Simulation summary

Ru2RhAl3 intermetallic (space group Cmmm) by mBEEF (remark: doubtful: it includes the strain energy of another functional's geometry) → heat of formation -1.01 eV/atom
Ag2Te2Se (space group C2/m) by HSE06 → computed electronic band gap 0.00 eV
Ti3GeO8 (space group Pmmm) by PBEsol (remark: doubtful: two programs disagree under PBEsol) → frequency of the lowest Γ-point optical mode (negative values denote imaginary frequencies) -78.94 cm-1
BiSbSiO5 (space group Cm) by CAM-B3LYP → computed electronic band gap 6.67 eV
Mo2Si3C5 (space group R3m), +2% biaxial strain in the (0001) plane, other dimensions held by HISS → computed electronic band gap 0.00 eV
aluminum tin selenide (AlSnSe2) (space group I4/mcm) by HSE06 → computed electronic band gap 0.00 eV
RuAuZnSn intermetallic (space group F-43m) by optB88-vdW → heat of formation 0.13 eV/atom
Mn3Sn intermetallic (space group Pm-3m) by SevenNet-0 (machine-learned potential) (remark: not the ground state; without LO-TO splitting) → maximum zone-center phonon frequency (no LO-TO splitting) 236 cm-1
Mo2CrMn3 (space group R-3m) by BLYP → heat of formation 0.00 eV/atom
titanium ruthenium germanide (TiRu2Ge) (space group Fm-3m), +5.4% shear strain between [110] and [001] by PET-MAD-S 1.6 (machine-learned potential) → elastic strain energy 13.04 meV atom⁻¹, σ_shear 5.616 GPa
alpha-TiNBr by HSE06+D3(BJ) → computed electronic band gap 1.60 eV
Na2PbGeTe4 (space group I-42m) by rev-vdW-DF2 (remark: doubtful: it includes the strain energy of another functional's geometry) → heat of formation -0.45 eV/atom